Calculated properties

SiGe [Pmma], +1% biaxial strain in the (001) plane; GFN1-xTB (tight binding); lowest optical phonon frequency at Γ (imaginary shown as negative): 85.04 cm-1